Computed values

formula  case  functional  remark  Bader charge of the attacked Hf [e]  Bader charge of the leaving N [e]  Bader charge of the molecule's N [e]  Bader charge of the transferred H [e]
non-crystalline Hf<sub>2</sub>Si<sub>2</sub>O<sub>5</sub>N<sub>2</sub>  reaction Hf-N + NH3 → Hf-NH2 + H-N of one molecule with one Hf-N bond, at one 2 Å bond picked as typical, with the attacked Hf bonded to 5 O and 1 N, and the leaving N to 2 Si and 1 Hf at angles of 100° and 139° to the bond, in the product  r²SCAN+rVV10  a learned potential made the glass; other bonds change too; the attacked bond doesn't fully break  2.56  -1.92  -1.40  0.46